We ran PBEsol+DMFT on iron on the manganese site in BaSrMnO₄ (barium strontium manganese oxide) [I4mm, tetragonal] (substituted fraction x = 1/4) and found that its largest lasting moment of a d shell in the paramagnet is 3.775 μB and its largest instantaneous moment of a d shell is 3.910 μB.
When gold on the chromium site in BaCrP₂O₇ [P-1, triclinic] (substituted fraction x = 1/4) is calculated with PBEsol+DMFT, the largest lasting moment of a d shell in the paramagnet is 3.940 μB and the largest instantaneous moment of a d shell is 3.979 μB.